{"compound": "Hf₃ZrSb₂As₂", "space_group": "P3̄m1", "system": "under biaxial strain of +1.5% in the (101̄0) plane", "method": "r2SCAN meta-GGA", "remark": "doubtful: the average over energy may be far from the value at the Fermi level itself, and can even change the other way", "density of states within about 0.4 eV of the Fermi level [states/eV per atom]": 0.275}
{"compound": "brookite titania", "space_group": "Pbca", "system": "-0.75% uniaxial strain parallel to [100]", "method": "DFT (PBEsol)", "theoretical smallest direct gap [eV]": 2.355, "lab value": "unstrained TiO2 (brookite, Pbca): band gap = 3.2 eV (approximate)"}